{"formula": "CuHg2GaTe4", "sg": "P-42m", "xc": "r2SCAN+rVV10", "crystal density [g/cm^3]": 7.08, "energy above the convex hull of competing phases [meV per atom]": 16, "cohesive energy [eV per atom]": 2.56}
{"formula": "Cs2MgCd2Te4", "sg": "Ibam, no. 72", "case": "temperature: 300, mass of: Cd, mass: 200.6", "xc": "Boltzmann equation in PET-MAD, on a structure that the potential relaxed and DFT didn't, with Cd's mass set to 200.6", "relative coherence contribution to the lattice thermal conductivity at room temperature (BTE, machine-learned potential, mass of one element modified) [%]": 16.94, "4ph share of the total scattering rate of heat-carrying phonons at room temperature (phonon BTE with an ML potential, mass substitution on one element) [%]": 15.8, "phonon mean free path at 50% cumulative lattice thermal conductivity at room temperature (BTE, machine-learning potential, one element's mass changed) [nm]": 13.2, "a-axis lattice thermal conductivity at room temperature (BTE, machine-learned potential, atomic mass of one element modified) [W m⁻¹ K⁻¹]": 0.45, "κph,b (300 K, BTE with an ML potential, modified mass for one atomic species) [W m⁻¹ K⁻¹]": 0.46, "lattice thermal conductivity along the c axis at room temperature (BTE, machine-learning potential) with the atomic mass of one element changed [W m⁻¹ K⁻¹]": 0.33}
{"formula": "ordered SnSb0.5As1.5", "sg": "P-3m1, no. 164", "case": "(01-13)-oriented surface", "xc": "r2SCAN+rVV10", "surface formation energy [J/m²]": 0.51}
{"formula": "ordered Sn0.5Ge0.5Te", "sg": "Cc, no. 9", "xc": "HSE06", "calculated band gap [eV]": 0.69}
{"formula": "Sr6HoSc(BO3)6", "sg": "R-3, no. 148", "xc": "r2SCAN", "G [GPa]": 47, "Young's modulus [GPa]": 117}
{"formula": "Hg2CdZnS4", "sg": "I-42m, no. 121", "case": "temperature: 300, mass of: Cd, mass: 200.6", "xc": "Boltzmann equation in r2SCAN+rVV10, with Cd's mass set to 200.6", "off-diagonal share of the phonon thermal conductivity at room temperature from r2SCAN Boltzmann transport with one atomic species assigned a different mass [%]": 17.65, "four-phonon scattering fraction for heat-carrying modes at room temperature from the Boltzmann transport equation with r2SCAN and an altered atomic mass for one element [%]": 42.5, "κ-weighted median phonon MFP at room temperature with mass substitution on one element (Boltzmann transport, r2SCAN meta-GGA) [nm]": 5.9, "r2SCAN phonon thermal conductivity in the a direction at room temperature from Boltzmann transport theory with one element's mass artificially altered [W m⁻¹ K⁻¹]": 0.81, "κl,b (300 K, BTE, r2SCAN, mass substitution on one element) [W m⁻¹ K⁻¹]": 0.81, "phonon thermal conductivity in the c direction at room temperature from the BTE with r2SCAN force constants and one element assigned a different mass [W m⁻¹ K⁻¹]": 0.57}
{"formula": "3R-tungsten(IV) selenide", "sg": "R3m, no. 160", "case": "carriers: electrons", "xc": "PBEsol, with the gap widened to HSE06's", "electronic dielectric constant with a scissor shift to the HSE06 band gap": 11.1, "total (electronic + ionic) dielectric constant with the gap shifted to that of HSE06": 11.3}
{"formula": "Al2Si7C7N2", "sg": "Pmn21", "xc": "HSE06 with spin-orbit coupling where it matters, over all directions", "conduction-band effective mass [m₀]": 0.33}
{"formula": "Mn3TiO8", "sg": "P-1, no. 2", "xc": "r2SCAN+U", "remark": "the magnetic order is undecided", "site magnetic moment (max.) [Bohr magnetons]": 2.65, "μ_0M_s [T]": 0.67, "energy change from FM to the most stable non-FM ordering [meV per magnetic atom]": -6}
{"formula": "HgZn10Tl", "sg": "I41/amd, no. 141", "xc": "r2SCAN with the coupling to phonons", "Sommerfeld constant γ from r2SCAN [mJ/(mol K²)]": 9.56}
{"formula": "YMg(CN2)N", "sg": "R3m, no. 160", "xc": "DD-r2SCANH with spin-orbit coupling", "calculated band gap [eV]": 4.91}
{"formula": "YMgSi", "sg": "P63/mmc, no. 194", "xc": "r2SCAN", "compression modulus [GPa]": 66}